- KCaCl3 (Pnma): r²SCAN+rVV10 modulus of elasticity in shear 12 GPa, Young's modulus E 32 GPa
- ZnBeGe2N4 (I-42m): DFT-r2SCAN modulus of elasticity in shear 130 GPa, Young's modulus E 322 GPa
- FeRh7 (Fm-3m): DFT-r2SCAN modulus of elasticity in shear 147 GPa, Young's modulus E 373 GPa
- zinc-blende copper monobromide: r²SCAN+rVV10 modulus of elasticity in shear 11 GPa, Young's modulus E 30 GPa
- PrFe2B2 (I4/mmm): r²SCAN+rVV10 modulus of elasticity in shear 74 GPa, Young's modulus E 189 GPa
- Na2BaSi2O6 (P21): DFT-r2SCAN modulus of elasticity in shear 30 GPa, Young's modulus E 79 GPa
- La3Pd2Ge2 (Immm): DFT-r2SCAN modulus of elasticity in shear 13 GPa, Young's modulus E 36 GPa
- FeTiTe (F-43m): DFT-r2SCAN modulus of elasticity in shear 83 GPa, Young's modulus E 212 GPa
- ErCo3Ga2 (P6/mmm): DFT-r2SCAN modulus of elasticity in shear 62 GPa, Young's modulus E 162 GPa
- NaLiV2O6 (C2/c): DFT-r2SCAN modulus of elasticity in shear 25 GPa, Young's modulus E 62 GPa
- triclinic nickel(II) metavanadate: r²SCAN+U+rVV10 modulus of elasticity in shear 64 GPa, Young's modulus E 162 GPa
- BaCu4S4 (I4/m): DFT-r2SCAN modulus of elasticity in shear 27 GPa, Young's modulus E 72 GPa
- MgAuGa (P-62m): DFT-r2SCAN modulus of elasticity in shear 36 GPa, Young's modulus E 94 GPa
- cubic magnesium fluorozirconate: DFT-r2SCAN modulus of elasticity in shear 39 GPa, Young's modulus E 102 GPa
- Co8Ni (I4/mmm): r²SCAN+rVV10 modulus of elasticity in shear 106 GPa, Young's modulus E 273 GPa
- SrGdNiO4 (I4mm): DFT-r2SCAN modulus of elasticity in shear 88 GPa, Young's modulus E 223 GPa
- SrMnO3 (Pm-3m): r²SCAN+U modulus of elasticity in shear 129 GPa, Young's modulus E 314 GPa
- SrAg2S2 (P-3m1): DFT-r2SCAN modulus of elasticity in shear 25 GPa, Young's modulus E 67 GPa
- cadmium gallium oxide (Imma): DFT-r2SCAN modulus of elasticity in shear 71.9 GPa, Young's modulus E 191 GPa
- Ti2TaSn (Fm-3m): DFT-r2SCAN modulus of elasticity in shear 47 GPa, Young's modulus E 126 GPa
- V3Cr2Ga (P-3m1): DFT-PBEsol modulus of elasticity in shear 90 GPa, Young's modulus E 237 GPa
- strontium tetraborate (Pmn21): DFT-r2SCAN modulus of elasticity in shear 131 GPa, Young's modulus E 310 GPa
- Ti4TaB6 (Amm2): DFT-r2SCAN modulus of elasticity in shear 224 GPa, Young's modulus E 514 GPa
- Cs2LiScCl6 (R-3m): DFT-r2SCAN modulus of elasticity in shear 12 GPa, Young's modulus E 31 GPa